{"compound": "AuGaSn2O6", "space_group": "R3", "method": "SevenNet-0 (machine-learned potential)", "energy of formation [eV per atom]": -1.2}
{"compound": "ordered In0.5Al0.25Ga0.25P0.75As0.25", "space_group": "Cm", "method": "GGA-PBEsol", "energy of formation [eV per atom]": -0.3}
{"compound": "WPtSe4", "space_group": "Pmn21", "method": "PET-OMat-S (machine-learned potential)", "remark": "doubtful: it includes the strain energy of another functional's geometry", "energy of formation [eV per atom]": -0.2}
{"compound": "ordered Ta0.4Nb0.6N", "space_group": "P-6m2", "method": "PET-MAD-S 1.6 (machine-learned potential)", "energy of formation [eV per atom]": -1.4}
{"compound": "B5P2As2Sb", "space_group": "Imm2", "method": "r²SCAN", "energy of formation [eV per atom]": -0.1}
{"compound": "CuCdSn2O6", "space_group": "R3", "method": "r²SCAN", "remark": "doubtful: it includes the strain energy of another functional's geometry", "energy of formation [eV per atom]": -1.5}
{"compound": "Co3NiSi4", "space_group": "R3", "method": "r2SCAN+rVV10", "energy of formation [eV per atom]": -0.5}
{"compound": "Cd6S5Se", "space_group": "P3m1", "method": "GGA-PBE", "energy of formation [eV per atom]": -0.7}
{"compound": "WTiSi2", "space_group": "Pmc21", "method": "GGA-PBE", "remark": "doubtful: it includes the strain energy of another functional's geometry", "energy of formation [eV per atom]": -0.4}
{"compound": "SrFeAlO4", "space_group": "C2", "method": "PBE+U", "energy of formation [eV per atom]": -2.8}
{"compound": "AsAlN2", "space_group": "P3m1", "method": "AM05", "energy of formation [eV per atom]": -0.3}
{"compound": "TiMoN2", "space_group": "P-6", "method": "GGA-PBEsol", "energy of formation [eV per atom]": -1.1}
{"compound": "AlIn5P6", "space_group": "Cm", "method": "TPSS", "remark": "doubtful: it includes the strain energy of another functional's geometry", "energy of formation [eV per atom]": -0.3}
{"compound": "Rb2TeCl3Br3", "space_group": "R3m", "method": "GGA-PBEsol", "energy of formation [eV per atom]": -1.3}
{"compound": "Hf2ZrGeO8", "space_group": "P2", "method": "GGA-PBEsol", "energy of formation [eV per atom]": -3.1}
{"compound": "Sc3Y2N5", "space_group": "I4/mmm", "method": "LAK", "remark": "doubtful: it includes the strain energy of another functional's geometry", "energy of formation [eV per atom]": -2.0}
{"compound": "TiTaAl4", "space_group": "Imma", "method": "GGA-PBEsol", "energy of formation [eV per atom]": -0.3}
{"compound": "ordered In0.25Al0.75Sb", "space_group": "Pmm2", "method": "GGA-PBEsol", "energy of formation [eV per atom]": 0.1}
{"compound": "W3Ni2", "space_group": "P4/mmm", "method": "SevenNet-0 (machine-learned potential)", "energy of formation [eV per atom]": 0.0}
{"compound": "Ta2O5", "space_group": "I4/mmm", "method": "GGA-PBE", "remark": "doubtful: it includes the strain energy of another functional's geometry", "energy of formation [eV per atom]": -2.7, "observed": "Ta2O5 (phase not stated): formation enthalpy = -488.8 kcal/mol (298 K, combustion calorimetry)"}
{"compound": "ordered Hf0.25Zr0.75Si", "space_group": "Pm", "method": "GGA-PBE", "energy of formation [eV per atom]": -0.9}
{"compound": "Fe4Ta2O9", "space_group": "P1", "method": "PBE+U", "energy of formation [eV per atom]": -2.4}
{"compound": "Lu3GaN4", "space_group": "Pm-3m", "method": "MACE-MPA-0 (machine-learned potential)", "energy of formation [eV per atom]": -1.4}
{"compound": "ordered Zn2Sn0.5Si0.5O4", "space_group": "I-4", "method": "rev-vdW-DF2", "remark": "doubtful: it includes the strain energy of another functional's geometry", "energy of formation [eV per atom]": -1.8}